First-principles data

r²SCAN+rVV10 run on GaN (0001) face bearing NH₃ on one in four first-layer Ga atoms and NH₂ on all the others, once it has adsorbed 7.6 HCl/nm², 1.05 nm² cell (remark: a rebuilt layer, which a real surface needn't reach; from a provisional projection; the polar slab has an unscreened field) finished: mean H-N ICOHP (added H bonded to 1 N) = -8.87 eV, mean H-N bond order ICOBI (added H bonded to 1 N) = 0.82